DFT results

When MgZr8Al2Pb3SnN4 (Pm) is calculated with r2SCAN, harmonic, the lowest optical phonon at Γ (negative if imaginary) by r2SCAN is 31 cm⁻¹, the highest phonon at Γ without the LO shift by r2SCAN is 503 cm⁻¹, the lowest phonon among the waves that double the cell (negative if imaginary) by r2SCAN is 14 cm⁻¹, the most imaginary phonon (negative, or 0 if there is none) by r2SCAN is 0 cm⁻¹, the top of the phonon spectrum by r2SCAN is 503 cm⁻¹ and the mean phonon frequency by r2SCAN is 223 cm⁻¹. When Ca3MnN3 (P63/m) is calculated with r2SCAN, harmonic, the lowest optical phonon at Γ (negative if imaginary) by r2SCAN is 137 cm⁻¹, the highest phonon at Γ without the LO shift by r2SCAN is 721 cm⁻¹, the lowest phonon among the waves that double the cell (negative if imaginary) by r2SCAN is 69 cm⁻¹, the most imaginary phonon (negative, or 0 if there is none) by r2SCAN is 0 cm⁻¹, the top of the phonon spectrum by r2SCAN is 770 cm⁻¹ and the mean phonon frequency by r2SCAN is 315 cm⁻¹. We ran r2SCAN+rVV10, harmonic on Ba10CuB5N12 (C2/m) and found that its lowest optical phonon at Γ (negative if imaginary) by r2SCAN is 10 cm⁻¹, its highest phonon at Γ without the LO shift by r2SCAN is 1724 cm⁻¹, its most imaginary phonon (negative, or 0 if there is none) by r2SCAN is 0 cm⁻¹, its top of the phonon spectrum by r2SCAN is 1731 cm⁻¹, its mean phonon frequency by r2SCAN is 353 cm⁻¹ and its ratio of the lowest phonon gap's upper edge to its lower (1 if there is no gap) by r2SCAN is 1.58. We ran r2SCAN, harmonic on the Ir-Ga-Al compound Ir2GaAl (P4/mmm) and found that its lowest optical phonon at Γ (negative if imaginary) by r2SCAN is 106 cm⁻¹, its highest phonon at Γ without the LO shift by r2SCAN is 301 cm⁻¹, its lowest phonon among the waves that double the cell (negative if imaginary) by r2SCAN is 83 cm⁻¹, its most imaginary phonon (negative, or 0 if there is none) by r2SCAN is 0 cm⁻¹, its top of the phonon spectrum by r2SCAN is 385 cm⁻¹ and its mean phonon frequency by r2SCAN is 186 cm⁻¹. When HgIn14Ge6S28 (P-1) is calculated with r2SCAN, harmonic, the lowest optical phonon at Γ (negative if imaginary) by r2SCAN is 9 cm⁻¹, the highest phonon at Γ without the LO shift by r2SCAN is 324 cm⁻¹, the lowest phonon among the waves that double the cell (negative if imaginary) by r2SCAN is -23 cm⁻¹, the most imaginary phonon (negative, or 0 if there is none) by r2SCAN is -23 cm⁻¹ and the top of the phonon spectrum by r2SCAN is 326 cm⁻¹. We ran r2SCAN, harmonic on Hf3AsN3 (C2/m) and found that its lowest optical phonon at Γ (negative if imaginary) by r2SCAN is 62 cm⁻¹, its highest phonon at Γ without the LO shift by r2SCAN is 752 cm⁻¹, its lowest phonon among the waves that double the cell (negative if imaginary) by r2SCAN is 36 cm⁻¹, its most imaginary phonon (negative, or 0 if there is none) by r2SCAN is 0 cm⁻¹, its top of the phonon spectrum by r2SCAN is 762 cm⁻¹ and its mean phonon frequency by r2SCAN is 311 cm⁻¹. We ran r2SCAN, harmonic on strontium ruthenium hydride (SrRuH8) (I4mm) and found that its lowest optical phonon at Γ (negative if imaginary) by r2SCAN is -89 cm⁻¹, its highest phonon at Γ without the LO shift by r2SCAN is 2077 cm⁻¹, its lowest phonon among the waves that double the cell (negative if imaginary) by r2SCAN is -167 cm⁻¹, its most imaginary phonon (negative, or 0 if there is none) by r2SCAN is -167 cm⁻¹ and its top of the phonon spectrum by r2SCAN is 2078 cm⁻¹. We ran r2SCAN, harmonic on Mg6Nb5O17(PO4) (Cm) and found that its lowest optical phonon at Γ (negative if imaginary) by r2SCAN is -17 cm⁻¹, its highest phonon at Γ without the LO shift by r2SCAN is 1085 cm⁻¹, its lowest phonon among the waves that double the cell (negative if imaginary) by r2SCAN is -37 cm⁻¹, its most imaginary phonon (negative, or 0 if there is none) by r2SCAN is -37 cm⁻¹ and its top of the phonon spectrum by r2SCAN is 1122 cm⁻¹. We ran r2SCAN, harmonic on AcAsS (P21/m) and found that its lowest optical phonon at Γ (negative if imaginary) by r2SCAN is 57 cm⁻¹, its highest phonon at Γ without the LO shift by r2SCAN is 240 cm⁻¹, its lowest phonon among the waves that double the cell (negative if imaginary) by r2SCAN is 35 cm⁻¹, its most imaginary phonon (negative, or 0 if there is none) by r2SCAN is 0 cm⁻¹, its top of the phonon spectrum by r2SCAN is 270 cm⁻¹ and its mean phonon frequency by r2SCAN is 151 cm⁻¹. We ran r2SCAN, harmonic on the Mg-Zr-Al compound MgZr12Al3 (Im-3m) and found that its lowest optical phonon at Γ (negative if imaginary) by r2SCAN is 100 cm⁻¹, its highest phonon at Γ without the LO shift by r2SCAN is 269 cm⁻¹, its lowest phonon among the waves that double the cell (negative if imaginary) by r2SCAN is 29 cm⁻¹, its most imaginary phonon (negative, or 0 if there is none) by r2SCAN is 0 cm⁻¹, its top of the phonon spectrum by r2SCAN is 269 cm⁻¹ and its mean phonon frequency by r2SCAN is 168 cm⁻¹. We ran r2SCAN, harmonic on Be2PoTe (Pna21) and found that its lowest optical phonon at Γ (negative if imaginary) by r2SCAN is 57 cm⁻¹, its highest phonon at Γ without the LO shift by r2SCAN is 488 cm⁻¹, its lowest phonon among the waves that double the cell (negative if imaginary) by r2SCAN is 45 cm⁻¹, its most imaginary phonon (negative, or 0 if there is none) by r2SCAN is 0 cm⁻¹, its top of the phonon spectrum by r2SCAN is 508 cm⁻¹ and its mean phonon frequency by r2SCAN is 263 cm⁻¹. We ran r2SCAN, harmonic on promethium aluminum oxide (PmAlO3) (Pnma) and found that its lowest optical phonon at Γ (negative if imaginary) by r2SCAN is 60 cm⁻¹, its highest phonon at Γ without the LO shift by r2SCAN is 768 cm⁻¹, its lowest phonon among the waves that double the cell (negative if imaginary) by r2SCAN is 55 cm⁻¹, its most imaginary phonon (negative, or 0 if there is none) by r2SCAN is 0 cm⁻¹, its top of the phonon spectrum by r2SCAN is 768 cm⁻¹ and its mean phonon frequency by r2SCAN is 390 cm⁻¹. When Sr2CaPtSbTe2 (P63/mmc) is calculated with r2SCAN, harmonic, the lowest optical phonon at Γ (negative if imaginary) by r2SCAN is 25 cm⁻¹, the highest phonon at Γ without the LO shift by r2SCAN is 207 cm⁻¹, the lowest phonon among the waves that double the cell (negative if imaginary) by r2SCAN is 14 cm⁻¹, the most imaginary phonon (negative, or 0 if there is none) by r2SCAN is 0 cm⁻¹, the top of the phonon spectrum by r2SCAN is 207 cm⁻¹ and the mean phonon frequency by r2SCAN is 105 cm⁻¹. When strontium lead selenide (Sr3PbSe4) (Pm-3m) is calculated with r2SCAN+rVV10, harmonic, the lowest optical phonon at Γ (negative if imaginary) by r2SCAN is 25 cm⁻¹, the highest phonon at Γ without the LO shift by r2SCAN is 157 cm⁻¹, the lowest phonon among the waves that double the cell (negative if imaginary) by r2SCAN is 26 cm⁻¹, the most imaginary phonon (negative, or 0 if there is none) by r2SCAN is 0 cm⁻¹, the top of the phonon spectrum by r2SCAN is 192 cm⁻¹ and the mean phonon frequency by r2SCAN is 110 cm⁻¹. When Cd11Zn4AlPTe15 (Cm) (element: P) is calculated with r2SCAN, harmonic, the lowest optical phonon at Γ (negative if imaginary) by r2SCAN is 34 cm⁻¹, the highest phonon at Γ without the LO shift by r2SCAN is 340 cm⁻¹, the lowest phonon among the waves that double the cell (negative if imaginary) by r2SCAN is 30 cm⁻¹, the most imaginary phonon (negative, or 0 if there is none) by r2SCAN is 0 cm⁻¹, the top of the phonon spectrum by r2SCAN is 342 cm⁻¹ and the mean phonon frequency by r2SCAN is 116 cm⁻¹. When copper beryllium aluminum oxide (CuBe3AlO5) (R3m) is calculated with r2SCAN, harmonic, the lowest optical phonon at Γ (negative if imaginary) by r2SCAN is 117 cm⁻¹, the highest phonon at Γ without the LO shift by r2SCAN is 1033 cm⁻¹, the lowest phonon among the waves that double the cell (negative if imaginary) by r2SCAN is 55 cm⁻¹, the most imaginary phonon (negative, or 0 if there is none) by r2SCAN is 0 cm⁻¹, the top of the phonon spectrum by r2SCAN is 1069 cm⁻¹ and the mean phonon frequency by r2SCAN is 541 cm⁻¹. We ran r2SCAN, harmonic on zinc disulfide (ZnS2) (Pa-3) and found that its lowest optical phonon at Γ (negative if imaginary) by r2SCAN is 77 cm⁻¹, its highest phonon at Γ without the LO shift by r2SCAN is 502 cm⁻¹, its lowest phonon among the waves that double the cell (negative if imaginary) by r2SCAN is 71 cm⁻¹, its most imaginary phonon (negative, or 0 if there is none) by r2SCAN is 0 cm⁻¹, its top of the phonon spectrum by r2SCAN is 502 cm⁻¹ and its mean phonon frequency by r2SCAN is 214 cm⁻¹. When lithium thallium barium telluride (LiTlBa2Te3) (Cmce) is calculated with r2SCAN+rVV10, harmonic, the lowest optical phonon at Γ (negative if imaginary) by r2SCAN is 21 cm⁻¹, the highest phonon at Γ without the LO shift by r2SCAN is 380 cm⁻¹, the lowest phonon among the waves that double the cell (negative if imaginary) by r2SCAN is 14 cm⁻¹, the most imaginary phonon (negative, or 0 if there is none) by r2SCAN is 0 cm⁻¹, the top of the phonon spectrum by r2SCAN is 383 cm⁻¹ and the mean phonon frequency by r2SCAN is 102 cm⁻¹. When barium niobium oxide (Ba2Nb2O7) (Cmc21) is calculated with r2SCAN+rVV10, harmonic, the lowest optical phonon at Γ (negative if imaginary) by r2SCAN is 37 cm⁻¹, the highest phonon at Γ without the LO shift by r2SCAN is 870 cm⁻¹, the lowest phonon among the waves that double the cell (negative if imaginary) by r2SCAN is 22 cm⁻¹, the most imaginary phonon (negative, or 0 if there is none) by r2SCAN is 0 cm⁻¹, the top of the phonon spectrum by r2SCAN is 876 cm⁻¹ and the mean phonon frequency by r2SCAN is 324 cm⁻¹. When Tl2Ru2O7 (Fd-3m) is calculated with r2SCAN, harmonic, the lowest optical phonon at Γ (negative if imaginary) by r2SCAN is 42 cm⁻¹, the highest phonon at Γ without the LO shift by r2SCAN is 704 cm⁻¹, the lowest phonon among the waves that double the cell (negative if imaginary) by r2SCAN is 34 cm⁻¹, the most imaginary phonon (negative, or 0 if there is none) by r2SCAN is 0 cm⁻¹, the top of the phonon spectrum by r2SCAN is 704 cm⁻¹ and the mean phonon frequency by r2SCAN is 305 cm⁻¹. We ran r2SCAN, harmonic on HfC (P63/mmc) and found that its lowest optical phonon at Γ (negative if imaginary) by r2SCAN is 69 cm⁻¹, its highest phonon at Γ without the LO shift by r2SCAN is 705 cm⁻¹, its lowest phonon among the waves that double the cell (negative if imaginary) by r2SCAN is 37 cm⁻¹, its most imaginary phonon (negative, or 0 if there is none) by r2SCAN is 0 cm⁻¹, its top of the phonon spectrum by r2SCAN is 705 cm⁻¹ and its mean phonon frequency by r2SCAN is 358 cm⁻¹. We ran r2SCAN, harmonic on α-ThSi2-type lanthanum disilicide (I41/amd) and found that its lowest optical phonon at Γ (negative if imaginary) by r2SCAN is 106 cm⁻¹, its highest phonon at Γ without the LO shift by r2SCAN is 420 cm⁻¹, its lowest phonon among the waves that double the cell (negative if imaginary) by r2SCAN is 63 cm⁻¹, its most imaginary phonon (negative, or 0 if there is none) by r2SCAN is 0 cm⁻¹, its top of the phonon spectrum by r2SCAN is 421 cm⁻¹ and its mean phonon frequency by r2SCAN is 202 cm⁻¹. When Ta (Pm-3n) is calculated with r2SCAN, harmonic, the lowest optical phonon at Γ (negative if imaginary) by r2SCAN is 18 cm⁻¹, the highest phonon at Γ without the LO shift by r2SCAN is 229 cm⁻¹, the lowest phonon among the waves that double the cell (negative if imaginary) by r2SCAN is 39 cm⁻¹, the most imaginary phonon (negative, or 0 if there is none) by r2SCAN is 0 cm⁻¹, the top of the phonon spectrum by r2SCAN is 229 cm⁻¹ and the mean phonon frequency by r2SCAN is 123 cm⁻¹. When Pb2Sc4HfO12 (P1) is calculated with r2SCAN, harmonic, the lowest optical phonon at Γ (negative if imaginary) by r2SCAN is 95 cm⁻¹, the highest phonon at Γ without the LO shift by r2SCAN is 685 cm⁻¹, the lowest phonon among the waves that double the cell (negative if imaginary) by r2SCAN is 50 cm⁻¹, the most imaginary phonon (negative, or 0 if there is none) by r2SCAN is 0 cm⁻¹, the top of the phonon spectrum by r2SCAN is 709 cm⁻¹ and the mean phonon frequency by r2SCAN is 343 cm⁻¹.